According to PET-OMat-S+D3(BJ) (machine-learned potential), a neutral Zn vacancy (site 1 of 3) in Cd₄Zn₃Se₂Te₅ (R3m) (42-atom cell, from the pure elements) has a formation energy of 1.97 eV.